| Crystal | Case | Functional | Remark | Total-energy difference, final state (relaxed slab, departed species at rest) minus initial state (undisturbed slab, free projectile) [eV] |
|---|---|---|---|---|
| bare Si(100), with buckled dimers (p(2×2)) | one impact of a neutral 25 eV H atom, incident along the normal, aimed at a point 0.1 Å from the highest Si atom, on a line that passes 0.10 Å from Si at the top and 1.82 Å from Si 1.4 Å below the top, slab at 0 K | r²SCAN | not checked against measurements; the pseudopotentials make the closest collision's repulsion too low; one trajectory, not a mean; too near zero to tell its sign | 0.01 |
| adsorbate-free monoclinic HfO2(-111) | one impact of a neutral 50 eV Ar atom, incident along the normal, aimed at a point 0.1 Å from the highest atom, which is O, on a line that passes 0.10 Å from O at the top and 1.82 Å from Hf 0.9 Å below the top, slab at 0 K | PBEsol on r2SCAN geometries | not checked against measurements; one trajectory, not a mean | 1.24 |